Calculated properties

crystal & space group & functional & remark & electron band mass [m₀] \\
\hline
W$_{2}$TeO$_{9}$ & Cmmm, orthorhombic & LDA & doubtful & 0.23 \\
Zr$_{2}$PbBaO$_{6}$ & P4/mmm, tetragonal & PBEsol & doubtful & 0.89 \\